Calculated properties

| crystal | space group | system | theory | d_min(Bi–N), q = +2 [Å] | off-center displacement of Bi (charge state +2) [Å] | d_min(Bi–N), q = +1 [Å] | off-center displacement of Bi (charge state +1) [Å] | d_min(Bi–N), q = 0 [Å] | off-center displacement of Bi (charge state 0) [Å] |
|---|---|---|---|---|---|---|---|---|---|
| scandium aluminum nitride (ScAl₇N₈) | Cm | Bi atom occupying a Sc lattice site, an ordered alloy | DD-RSH-CAM | 2.04 | 0.03 | 2.14 | 0.07 | 2.16 | 0.17 |